With LAK on r2SCAN geometries, we obtain for an O atom (bonded to 3 In and 1 Ga; to 4 In without the defect; 1.91 Å from the defect) at an O vacancy (charge +2; the missing O was bonded to 1 In and 2 Ga; nearest metals In at 2.3 Å, Ga at 2.3 Å, Ga at 2.4 Å, In at 2.9 Å and In at 3.4 Å) in amorphous InGaZnO_x (In/Ga/Zn molar ratio 3/2/1) (remark: such values missed their lab check; a learned potential made the glass; includes a lasting rearrangement of the glass) a C_Q (e²qQ/h) of ¹⁷O of -2.44 MHz. With HSE06 on r2SCAN geometries, we obtain for an O atom (bonded to 2 Ga and 1 Zn; to 1 Ga and 2 Zn without the defect; 2.62 Å from the defect) at an O vacancy with one H 2.1 Å away (charge -1; as H on metal; the missing O was bonded to 1 In, 1 Ga and 1 Zn; the metals nearest to the vacant site are Zn at 1.5 Å, Ga at 1.6 Å, In at 2.4 Å, Ga at 3.1 Å and Zn at 3.3 Å) in amorphous In-Ga-Zn oxide (In:Ga:Zn = 1:3:2) (remark: such values missed their lab check; a learned potential made the glass; the structure isn't a minimum in HSE06; metals trap two of the electrons, and in HSE06 such forms are almost never as stable as charge +1) a C_Q (e²qQ/h) of ¹⁷O of 5.81 MHz. With DFT-r2SCAN, we obtain for an O atom (bonded to 2 In and 2 Ga; 3.69 Å from the defect) at interstitial H (charge -1; as a hydroxyl; nearest metals Ga at 2.2 Å, Ga at 2.7 Å, Ga at 2.7 Å, Ga at 2.8 Å and In at 3.0 Å) in amorphous In-Ga-Zn oxide (In:Ga:Zn = 1:4:1) (remark: such values missed their lab check; a learned potential made the glass; metals trap two of the electrons, and in HSE06 such forms are almost never as stable as charge +1; includes a lasting rearrangement of the glass) a C_Q (e²qQ/h) of ¹⁷O of 4.30 MHz and an EFG asymmetry parameter η of 0.27. With HSE06 on r2SCAN geometries, we obtain for an O atom (bonded to 4 In; 2.27 Å from the defect) at an O vacancy (charge +2; the missing O was bonded to 4 In; nearest metals In at 2.0 Å, In at 2.6 Å, In at 2.6 Å, In at 2.7 Å and In at 3.6 Å) in amorphous InGaZnO_x (In/Ga/Zn molar ratio 4/1/1) (remark: such values missed their lab check; a learned potential made the glass; includes a lasting rearrangement of the glass; the sign means little, as η is near 1) a C_Q (e²qQ/h) of ¹⁷O of -1.11 MHz. With DFT-r2SCAN, we obtain for an O atom (bonded to 4 In; 3.49 Å from the defect) at an O vacancy holding one H (charge +1; as H on metal; the missing O was bonded to 3 In; nearest metals In at 2.0 Å, In at 2.3 Å, In at 2.3 Å, Zn at 3.0 Å and In at 3.4 Å) in a-InZnO (In:Zn = 5:1) (remark: such values missed their lab check; a learned potential made the glass) a C_Q (e²qQ/h) of ¹⁷O of 2.59 MHz and an EFG asymmetry parameter η of 0.41. With LAK on r2SCAN geometries, we obtain for an O atom (bonded to 4 Zn; 2.98 Å from the defect) at an O vacancy holding one H (charge -1; as H on metal; the missing O was bonded to 2 In and 1 Zn; nearest metals In at 1.7 Å, Zn at 1.8 Å, In at 2.6 Å, Zn at 2.8 Å and In at 3.0 Å) in a-InZnO (In:Zn = 1:5) (remark: such values missed their lab check; a learned potential made the glass; it may ionize in a larger cell; metals trap two of the electrons, and in HSE06 such forms are almost never as stable as charge +1) a C_Q (e²qQ/h) of ¹⁷O of 2.57 MHz. Calculations on an O atom (bonded to 2 In and 2 Ga; to 1 In and 2 Ga without the defect; 2.57 Å from the defect) at an O vacancy holding one H (charge -1; as H on metal; the missing O was bonded to 1 In and 3 Ga; nearest metals Ga at 1.7 Å, Ga at 1.9 Å, Ga at 2.2 Å, In at 2.5 Å and Ga at 3.4 Å) in a-InGaO (In:Ga = 1:2) with HSE06 on r2SCAN geometries (remark: such values missed their lab check; a learned potential made the glass; it may ionize in a larger cell; metals trap two of the electrons, and in HSE06 such forms are almost never as stable as charge +1) yield a C_Q (e²qQ/h) of ¹⁷O of 2.25 MHz. Calculations on an O atom (bonded to 3 In and 2 Zn at 2.09 to 2.38 Å) in amorphous In-Ga-Zn oxide (In:Ga:Zn = 2:1:3) (defect-free, quenched sample 6) with LAK on r2SCAN geometries (remark: such values missed their lab check; a learned potential made the glass) yield a C_Q (e²qQ/h) of ¹⁷O of -2.28 MHz. With HSE06 on r2SCAN geometries, we obtain for an O atom (bonded to 2 Ga and 1 Zn; 3.58 Å from the defect) at an O vacancy with one H 2.4 Å away (charge -1; as H on metal; the missing O was bonded to 1 Ga and 2 Zn; the metals nearest to the vacant site are Ga at 1.4 Å, Zn at 1.6 Å, Zn at 1.7 Å, Ga at 3.3 Å and Ga at 3.4 Å) in a-GaZnO (Ga:Zn = 1:1) (remark: such values missed their lab check; a learned potential made the glass; metals trap two of the electrons) a C_Q (e²qQ/h) of ¹⁷O of 4.46 MHz. With LAK on r2SCAN geometries, we obtain for an O atom (bonded to 2 Ga and 1 Zn; 3.77 Å from the defect) at interstitial H (charge -1; as a hydroxyl; nearest metals Ga at 2.5 Å, Zn at 2.5 Å, Zn at 2.5 Å, Ga at 3.0 Å and Ga at 3.0 Å) in a-GaZnO (Ga:Zn = 2:1) (remark: such values missed their lab check; a learned potential made the glass; metals trap two of the electrons; includes a lasting rearrangement of the glass) a C_Q (e²qQ/h) of ¹⁷O of 4.79 MHz. With LAK on r2SCAN geometries, we obtain for an O atom (bonded to 2 Ga; 2.99 Å from the defect) at an O vacancy holding one H (charge +1; as H on metal; the missing O was bonded to 3 Ga; nearest metals Ga at 1.9 Å, Ga at 2.2 Å, Ga at 2.2 Å, Ga at 3.2 Å and Ga at 3.4 Å) in amorphous Ga$_2$O$_3$ (a-Ga$_2$O$_3$) (remark: such values missed their lab check; a learned potential made the glass) a C_Q (e²qQ/h) of ¹⁷O of -5.56 MHz. With HSE06 on r2SCAN geometries, we obtain for an O atom (bonded to 3 Zn; 2.95 Å from the defect) at an O vacancy holding one H (charge +1; as H on metal; the missing O was bonded to 1 Ga and 3 Zn; nearest metals Zn at 1.7 Å, Zn at 2.3 Å, Zn at 2.5 Å, Zn at 2.6 Å and Ga at 3.3 Å) in amorphous Ga-Zn oxide (Ga:Zn = 1:2) (remark: such values missed their lab check; a learned potential made the glass; includes a lasting rearrangement of the glass) a C_Q (e²qQ/h) of ¹⁷O of 5.58 MHz. With LAK on r2SCAN geometries, we obtain for an O atom (bonded to 2 Ga and 1 Zn; 2.93 Å from the defect) (the higher in coupling of 2 such) at an O vacancy with one H 2.4 Å away (charge -1; as H on metal; the missing O was bonded to 3 Ga; the metals nearest to the vacant site are Ga at 1.5 Å, Ga at 1.7 Å, Ga at 2.1 Å, Ga at 3.1 Å and Zn at 3.4 Å) in amorphous Ga-Zn oxide (Ga:Zn = 5:1) (remark: such values missed their lab check; a learned potential made the glass; metals trap two of the electrons) a C_Q (e²qQ/h) of ¹⁷O of 5.72 MHz. With HSE06 on r2SCAN geometries, we obtain for an O atom (bonded to 3 In and 1 Zn; 3.54 Å from the defect) at interstitial H (charge -1; as a hydroxyl; nearest metals Zn at 2.3 Å, Zn at 2.5 Å, In at 2.8 Å, Zn at 3.3 Å and In at 3.3 Å) in a-InZnO (In:Zn = 1:1) (remark: such values missed their lab check; a learned potential made the glass; it may ionize in a larger cell; metals trap two of the electrons, and in HSE06 such forms are almost never as stable as charge +1) a C_Q (e²qQ/h) of ¹⁷O of 1.40 MHz. With HSE06 on r2SCAN geometries, we obtain for an O atom (bonded to 4 Ga; 2.80 Å from the defect) at interstitial H (charge -1; as a hydroxyl; nearest metals Ga at 2.3 Å, Ga at 2.7 Å, Ga at 2.7 Å, Ga at 2.7 Å and In at 2.8 Å) in a-InGaO (In:Ga = 1:5) (remark: such values missed their lab check; a learned potential made the glass; metals trap two of the electrons, and in HSE06 such forms are almost never as stable as charge +1; includes a lasting rearrangement of the glass) a C_Q (e²qQ/h) of ¹⁷O of -2.44 MHz. With DFT-r2SCAN, we obtain for an O atom (bonded to 3 In; 3.28 Å from the defect) at interstitial H (charge +1; as a hydroxyl; nearest metals In at 2.6 Å, In at 2.7 Å, In at 2.7 Å, In at 2.9 Å and In at 2.9 Å) in amorphous In$_2$O$_3$ (a-In$_2$O$_3$) (remark: such values missed their lab check; a learned potential made the glass) a C_Q (e²qQ/h) of ¹⁷O of 2.24 MHz and an EFG asymmetry parameter η of 0.74.